Relaxed structures from a DFT study of the aqueous cleavage of the Ti-O bond of Ti(OH)2F-OTi(OH)3 (a cluster model of TiO2) by F⁻; 3 further explicit waters

They can include metastable forms and fragments. Learned potentials proposed many of the starting structures.

An intermediate (2 F, 11 H, 9 O and 2 Ti atoms, charge -1, singlet), relaxed in B3LYP-D4 in a continuum of water:
24
pbc="F F F"
O 2.73 -0.869 1.776
Ti 1.479 -0.107 0.598
O 1.605 0.146 -1.291
O 1.141 -2.238 0.06
O -0.202 -0.027 1.072
Ti -1.944 0.715 0.524
O -2.713 -0.668 -0.036
O -0.911 1.137 -1.418
F -2.551 0.86 2.286
F -3.077 2.093 -0.094
O -0.566 2.817 1.084
O 1.915 1.691 0.976
O -1.157 -2.5 -1.232
H 2.712 -1.826 1.925
H 1.694 -0.64 -1.85
H 0.292 -2.382 -0.454
H -1.773 -1.851 -0.79
H 0.004 0.753 -1.51
H 1.845 -2.68 -0.439
H -1.415 0.828 -2.186
H -0.683 3.49 0.398
H 0.383 2.546 1.023
H 2.759 2.079 0.696
H -1.569 -3.368 -1.114

An intermediate (2 F, 11 H, 9 O and 2 Ti atoms, charge -1, singlet), relaxed in B3LYP-D4 in a continuum of water:
24
pbc="F F F"
O -1.668 -0.014 2.282
Ti -0.793 -1.379 0.854
O -1.527 -2.768 1.888
O -1.774 -1.111 -0.482
O 0.504 0.215 0.848
Ti 0.185 2.152 0.258
O 1.922 1.457 -1.364
O -0.977 1.267 -1.373
F 1.628 2.742 1.279
F 0.163 3.689 -0.817
O 0.76 -2.359 0.234
O 1.798 -1.191 -1.949
O -1.148 2.349 1.256
H -1.568 0.94 1.981
H -2.411 -3.108 1.684
H 1.911 0.487 -1.579
H 1.391 -0.095 0.613
H -0.482 1.164 -2.2
H 0.645 -3.314 0.122
H -1.324 0.356 -1.138
H 1.402 -1.662 -1.162
H -2.607 -0.156 2.479
H 1.152 -1.307 -2.662
H 2.819 1.643 -1.05

The products' complex (2 F, 11 H, 9 O and 2 Ti atoms, charge -1, singlet), relaxed in B3LYP-D4 in a continuum of water:
24
pbc="F F F"
O 0.574 -1.62 -1.302
Ti -0.074 0.109 -2.499
O 0.334 -1.067 -3.892
O -0.844 1.378 -3.614
O 1.285 1.076 -1.812
Ti 0.812 0.393 2.01
O -1.164 0.728 1.138
O 0.582 -1.385 1.256
F 0.236 1.874 3.049
F 2.144 -0.075 3.25
O 1.709 1.094 0.772
O -1.572 -0.104 -1.356
O -0.692 -0.685 3.738
H 1.456 -1.943 -1.538
H 0.354 -0.707 -4.792
H 1.47 1.087 -0.819
H 0.566 -1.535 -0.285
H -0.059 -1.968 1.689
H -1.309 0.408 0.2
H -0.883 2.31 -3.346
H -1.445 1.656 1.159
H -2.376 0.361 -1.636
H -0.237 -1.385 4.23
H -0.869 0.002 4.401

The reactants' complex (2 F, 11 H, 9 O and 2 Ti atoms, charge -1, singlet), relaxed in B3LYP-D4 in a continuum of water:
24
pbc="F F F"
O 0.952 0.199 -3.342
Ti 0.866 0.036 -1.499
O 1.632 -1.572 -1.235
O 2.044 1.031 -0.428
O -0.768 -0.318 -0.717
Ti -1.749 0.121 0.728
O -1.437 -2.028 1.217
O -0.792 0.569 2.188
F -3.509 -0.325 1.057
F 1.021 -2.612 1.014
O -2.131 1.843 0.029
O 1.744 -0.277 2.05
O -0.109 2.172 -1.729
H 1.295 -0.545 -3.863
H 1.42 -2.06 -0.375
H 1.971 0.229 1.237
H -1.74 -2.299 2.097
H 0.172 0.287 2.23
H -0.461 -2.299 1.153
H -2.479 2.538 0.609
H 1.884 1.987 -0.403
H 1.534 -1.186 1.712
H -0.891 2.194 -1.114
H -0.469 2.317 -2.617
